Computed values

Compound, Symmetry, Case, Theory, Remark, Result
YCa₂Ba, "P4/mmm, no. 123", -, r2SCAN meta-GGA, -, "N(E) within ~0.2 eV of EF 1.319 states/eV per atom; average vF 1.785 10⁵ m/s; free-carrier plasma energy averaged over all directions 2.046 eV; free-carrier plasma energy in the ab plane 2.204 eV; ħω_p,c 1.686 eV; mean ρ0 × λ over crystal directions 27.93 10⁻¹⁶ Ω m²"
La₄O, "Pm3̄m, no. 221", "-2.4% (110) biaxial strain, out-of-plane dimension fixed", r²SCAN+D4, -, N(E) within ~0.2 eV of EF 1.003 states/eV per atom; strain energy 12.44 meV atom⁻¹; mean in-plane stress σ∥ (positive = tensile) -3.144 GPa
AlCuPtNi, "Pmmm, no. 47", with the lattice vectors of AgPtCuAl, AM05, -, N(E) within ~0.2 eV of EF 0.294 states/eV per atom; average vF 4.161 10⁵ m/s; maximum local spin moment 0.000 μ_B
AuAl, "Cm, no. 8", -, DFT (PBEsol), -, N(E) within ~0.2 eV of EF 0.282 states/eV per atom; free-carrier plasma energy averaged over all directions 5.957 eV; mean ρ0 × λ over crystal directions 13.17 10⁻¹⁶ Ω m²
AlAuF₆, "R3̄, no. 148", with the lattice vectors of CuAlF₆, r2SCAN meta-GGA, "doubtful: a missing or small moment may come from starting with too little spin, or none", N(E) within ~0.2 eV of EF 1.340 states/eV per atom
WCuAl4, P4/mmm, -, r2SCAN meta-GGA, -, "N(E) within ~0.2 eV of EF 0.409 states/eV per atom; free-carrier plasma energy averaged over all directions 4.415 eV; free-carrier plasma energy in the ab plane 4.335 eV; ħω_p,c 4.570 eV; mean ρ0 × λ over crystal directions 16.02 10⁻¹⁶ Ω m²; ρλ figure of merit for basal-plane transport 16.19 10⁻¹⁶ Ω m²"
NiZnYGe₂, "I4̄m2, no. 119", -, DFT-LDA, -, N(E) within ~0.2 eV of EF 0.233 states/eV per atom
AuCd-type IrMo, -, "-3% [001] uniaxial strain, lateral dimensions fixed", HSE06 hybrid DFT, -, N(E) within ~0.2 eV of EF 0.486 states/eV per atom; average vF 7.133 10⁵ m/s; strain energy 27.69 meV atom⁻¹; axial stress under uniaxial loading (tensile positive) -21.46 GPa
GePb₃C₃Sn, "R3m, no. 160", -, OFR2, -, N(E) within ~0.2 eV of EF 0.401 states/eV per atom
Sc₃Sb₂Se, "P3̄m1, no. 164", -, DFT (PBEsol), -, N(E) within ~0.2 eV of EF 0.355 states/eV per atom; Hill-averaged shear modulus GH 44.04 GPa; Hill-averaged Young's modulus 110.9 GPa; single-crystal elastic constant C11 128.6 GPa; single-crystal elastic constant C12 40.32 GPa; single-crystal elastic constant C13 58.36 GPa
CoAl3, Cmcm, -, r2SCAN meta-GGA, -, N(E) within ~0.2 eV of EF 0.425 states/eV per atom; Hill-averaged shear modulus GH 68.78 GPa; Hill-averaged Young's modulus 176.5 GPa; Poisson's ratio from the Hill-averaged bulk and shear moduli 0.283; longitudinal sound speed in the polycrystalline material 7.240 km s⁻¹; shear sound speed (polycrystalline) 3.982 km s⁻¹
TaNbCS2, C2/m, -, BEEF-vdW, -, N(E) within ~0.2 eV of EF 0.286 states/eV per atom
IrCoLuGe₂, "I4̄m2, no. 119", -, r2SCAN meta-GGA, -, N(E) within ~0.2 eV of EF 0.361 states/eV per atom; Hill-averaged shear modulus GH 77.01 GPa; Hill-averaged Young's modulus 198.9 GPa; single-crystal elastic constant C11 241.2 GPa; single-crystal elastic constant C12 118.5 GPa; single-crystal elastic constant C13 110.2 GPa
TiSe, "P6₃/mmc, no. 194", "+1% [0001] uniaxial strain, lateral dimensions fixed", r2SCAN meta-GGA, -, N(E) within ~0.2 eV of EF 0.606 states/eV per atom; average vF 2.416 10⁵ m/s; strain energy 1.281 meV atom⁻¹; axial stress under uniaxial loading (tensile positive) 2.478 GPa
Ga₂Al₃ZnCa₃, "P6̄2m, no. 189", with the lattice vectors of Ca₃ZnAl₃Sn₂, r²SCAN+D3(BJ), -, N(E) within ~0.2 eV of EF 0.445 states/eV per atom
AlPd₂Y, "P6₃/mmc, no. 194", under 6 GPa, DFT (PBEsol), -, N(E) within ~0.2 eV of EF 0.540 states/eV per atom